r²SCAN predicts that K2SiN2 (Ibam) has a cell volume per atom of 16 Å³/atom. r²SCAN+rVV10 gives BaZnSnAs (I4/mmm, no. 139) a cell volume per atom of 27 Å³/atom. r²SCAN gives Mn2Ru4N (P-3m1, no. 164) a cell volume per atom of 12 Å³/atom. r²SCAN gives TiSn7O16 (Cmmm) a cell volume per atom of 12 Å³/atom. r²SCANh predicts that CuTa3O8 (Ibam) has a cell volume per atom of 11 Å³/atom. HSE gives HfW2Be2C4 (P-3m1) a cell volume per atom of 10 Å³/atom. r²SCAN+rVV10 gives Mo2C8O2NCl4 (P2/m) a cell volume per atom of 14 Å³/atom. r²SCAN+rVV10 predicts that Hg2SbF6 (I4/mmm, no. 139) has a cell volume per atom of 18 Å³/atom. r²SCAN predicts that Sc9Ti3Mo8Ge4Si12 (Pm, no. 6) has a cell volume per atom of 16 Å³/atom. r²SCAN+rVV10 gives LaAsSe (Pnma, no. 62) a cell volume per atom of 26 Å³/atom. r²SCAN gives Be6B (R-3, no. 148) a cell volume per atom of 8 Å³/atom. r²SCAN gives Li3SrN3 (P1) a cell volume per atom of 13 Å³/atom.